Simulation summary

HISS run on beta-Ga2O3, Fe-on-Ga substitution complexed with interstitial H (Fe(Ga)–H(i)), on the Ga site with 6 O neighbours at a mean 2.00 Å, net spin 4 μB at charge +2 and 5 μB at charge +1 (remark: the pair isn't bound at some charges; such values missed their lab check) finished: vertical optical emission energy, conduction band to defect, charge +2 before capture = 3.60 eV
PBE0-D3(BJ)/SMD//B3LYP-D4 run on Ge–Ge bond scission in GeH(GeH3)2-GeH3 (Ge cluster model) by aqueous HF2⁻ in the presence of NH4⁺, 3 further explicit waters, etchant at 1 mol/L, its parts already together, direct path with no adduct (remark: this method missed its lab check; the change with temperature is unreliable; rough, as its top isn't a saddle; ωB97M-V's barriers for Ge and SiGe are far above those from measured etch rates) finished: per-bond log10 TST rate (rate in s⁻¹) for 1 M preassociated etchant at T = 80 °C = -12.7
HSE06 run on Ge on Si's site near the interface of SiO2 on Si0.75Ge0.25(001) strained to Si, 3.3 Å into the amorphous SiO2 from interface 2, at a site bonded to 4 O (remark: one site in one model) finished: total spin moment in charge state 0 = 0.00 μ_B, d(Ge–O), shortest bond of the Ge atom, q = 0 = 1.719 angstrom, IAO atomic charge of Ge for the defect in charge state 0 = 1.74 e
r2SCAN+rVV10 run on hydroxylated monoclinic ZrO2(-111), with 4.5 bridging OH per nm², Cl atom (bonded to Zr of the surface; one of 2 alike) of reacted PCl3 (split into ClP (on O) and 2 × Cl (on Zr)), coverage 0.75 per nm² (remark: other products may be lower) finished: Cl–Zr bond length to the surface = 2.62 angstrom, height above the topmost non-hydrogen atom of the adsorbate-free surface = 1.0 angstrom